When the reaction Al(C2H5)2* + CoCl2* → Al(C2H5)2Cl* + CoCl* on Al/Co-terminated CoAl(110) is calculated with optB88-vdW//rev-vdW-DF2 (remark: this method puts whole depositions too far uphill; the program warned about an electronic state), the reaction energy (each species adsorbed separately) is -0.35 eV.
We ran RPBE ΔSCF on r2SCAN+rVV10 geometries on a C atom (bonded to 3 H and N; one of 2 alike) of gaseous 1-dimethylamino-2-propanol (Hdmap) (isolated molecule) and found that its core-level C 1s binding energy (from the vacuum level, calibrated to one measured line) is 291.36 eV and its core-level C 1s binding-energy shift (relative to C bonded to 4 H in gaseous CH4) is 0.52 eV.
We ran ωB97M(2)//PBE0-D3(BJ) on the gas-phase reaction VCp2 + HF → VCpF + CpH (remark: not checked against measurements) and found that its reaction enthalpy at 298 K is 85.5 kJ/mol.
When free-standing 2H-phase WS2 monolayer with one S atom replaced by CH2 is calculated with dielectric-dependent range-separated hybrid r2SCAN, the most stable charge with Fermi level in mid gap is 0.00 e and the only stable charge is 0.00 e.
When surface-bound SiI3OCH3 on silicon-terminated TaSi2(10-12) is calculated with rev-vdW-DF2, the shortest bond from adsorbate I to surface Ta is 3.08 Å, the C-H bond length within the adsorbate is 1.10 Å, the C-O bond length within the adsorbate is 1.44 Å, the O-Si bond length within the adsorbate is 1.64 Å and the longest Si-I bond length within the adsorbate is 2.55 Å.
When the reactant complex of the gas-phase reaction MoH2Cp2 + cyclo[OSiH2OSiH2OSiH2OSiH2] → MoH(OSiH2OSiH2OSiH2OSiH3)Cp2 (singlet; second reactant: a molecular model of a siloxane ring of four Si; surface modeled: silica) is calculated with ωB97M-V//ωB97X-D3(BJ) (remark: not checked against measurements), the enthalpy at 298 K relative to the separated reactants is -34.5 kJ/mol.
We ran rev-vdW-DF2 on RuCp2 adsorbed on Ru(0001), with a full layer of H in fcc hollows (coverage 0.99 per nm², intact) (remark: not checked against measurements) and found that its adsorption energy (negative if bound) is -0.51 eV.
We ran PBEsol ΔSCF on r2SCAN geometries on B on the C site next to a Si vacancy in 4H-SiC (4H polytype, charge -3, on the Si site with 4 C at 1.88 to 1.89 Å and the C site with 4 Si at 1.88 to 1.90 Å, atom: B with 3 Si at 1.93 to 1.95 Å, part of the defect) (remark: such values missed their lab check, which had only other elements; less sure, as charge may have moved towards the hole) and found that its core-level B 1s binding-energy shift (relative to B on Si's site at charge -1) is -2.86 eV.
When atomic F adsorbed on aminated monoclinic HfO2(001), with 3.8 bridging NH2 and 3.8 bridging OH per nm² (coverage 0.95 per nm²) is calculated with RPBE-D3//r2SCAN+rVV10 (remark: not checked against measurements; the surface is metastable, as it has a lower form; a bond of the surface opens), the adsorption energy (negative if bound) is -2.95 eV and the adsorption energy (against half a free F2 molecule) is -1.97 eV.
When zinc-blende GaSb in F-43m (300 K, relaxation-time approximation) is calculated with PBEsol (partly with r2SCAN force constants) + Boltzmann transport (3- and 4-phonon and isotope scattering) (remark: the host's gap nearly or wholly closes in this functional), the phonon mean free path (below which 10% of the heat is carried) is 30 nm, the phonon mean free path (below which 50% of the heat is carried) is 430 nm and the phonon mean free path (below which 90% of the heat is carried) is 2900 nm.
We ran r2SCAN meta-GGA on a Pt interstitial defect in α-Al2O3 in No. 167 (in its lowest form at each charge) (remark: not checked against measurements) and found that its relaxation volume (charge +2, Fermi level at the valence band top) is 21.4 Å³, its relaxation volume (charge +2, Fermi level at the conduction band bottom) is 37.4 Å³, its slope of the formation energy with tensile biaxial strain in the (001) plane (charge +2, Fermi level at the valence band top) is -265 meV/%, its slope of the formation energy with tensile strain under uniaxial stress along [100] (charge +2, Fermi level at the valence band top, minimum over orientations) is -152 meV/% and its slope of the formation energy with tensile strain under uniaxial stress along [100] (charge +2, Fermi level at the valence band top, maximum over orientations) is -52 meV/%.
When the gas-phase dissociation SnF4(OMe2) → SnF4 + Me2O is calculated with ωB97M-V//ωB97X-D3(BJ) (remark: not checked against measurements), the bond dissociation energy at 0 K is 0.92 eV.
When the etch step (*O)3SiF + HF(g) + H2O(g) → (*O)2SiF2 + *OH + H2O(g) (HF breaking the Si-O back bond, with H2O as the proton's relay) on α-quartz SiO2(10-10) with 7.6 vicinal silanols per nm² (1.31 nm² cell) is calculated with r2SCAN+rVV10 (remark: not checked against measurements; the reference surface relaxed to a lower form), the co-adsorption energy of both molecules before reaction (negative if bound) is -1.44 eV, the reaction energy (from the separated reactants to the separated products) is 0.00 eV, the reaction energy (from the separated reactants to the separated products, at the best site found) is -0.42 eV and the reaction energy (from the separated reactants to the adsorbed products, before desorption) is -0.55 eV.
We ran r2SCAN meta-GGA on hydrogen substituting for oxygen (H_O) in a-InGaZnO4 at a low density of 5.24 g/cm³ (charge +1, with H bonded to In at 1.87 Å, In at 1.90 Å, and 2.68 Å from the nearest O) (remark: a learned potential made the glass; this method's wavenumbers just missed their lab check) and found that its highest harmonic wavenumber of H is 1567 cm-1 and its Bader charge of H is -0.46 e.
When V_{Mo}-mediated In_{Mo} diffusion in body-centered cubic Mo (path: the lowest for long-range travel) is calculated with DFT (PBEsol) (remark: this method missed its lab check), the lowest principal value of the saddle's elastic dipole less the ground state's orientation average (positive if it expands the crystal) is -3.6 eV, the middle principal value of the saddle's elastic dipole less the ground state's orientation average (positive if it expands the crystal) is 0.4 eV and the highest principal value of the saddle's elastic dipole less the ground state's orientation average (positive if it expands the crystal) is 4.0 eV.
We ran DD-PBE0 on r2SCAN geometries on an extra Li atom in amorphous SiO2 (charge +1, Fermi level at mid-gap, mean over cells' lowest sites) (remark: not checked against measurements; a learned potential made the glass) and found that its solution energy (against a free Li atom) is -3.93 eV.